DFT results

tetragonal WSi₂ (I4/mmm, tetragonal); PBE; DOS within ~0.2 eV of E_F: 0.082 states/eV per atom
Sb2Se3 (Pnma); PET-OMAD-S+D3(BJ) (machine-learned potential); ΔE_f: -0.25 eV/atom; vs experiment: formation enthalpy -30.5 kcal/mol (298 K, high-temperature calorimetry)
TaSe₂, chlorine substitutional on selenium (Cl_Se) in a sheet, dopant: Cl, 7.14%; LDA; DOS within ~0.4 eV of E_F: 0.612 states/eV per atom
NbSnS₄ (P2/m, monoclinic), freestanding sheet, 1 monolayer; PBE+D3(BJ); ΔE_f: -0.66 eV/atom
Zr2CS MAX phase (P63/mmc), Hf substituting for Zr, 6.25% Hf; PBEsol; DOS within ~0.4 eV of E_F: 0.224 states/eV per atom
antifluorite Rb2S (Fm-3m), (111) surface, 18.1 Å film; r2SCAN; calculated minimum direct energy gap: 2.416 eV
In3GaSb4 (P-43m); PBEsol; ΔE_f: -0.09 eV/atom
Cd (I4/mmm), (101) surface, 13.9 Å film; LDA; DOS within ~0.2 eV of E_F: 0.409 states/eV per atom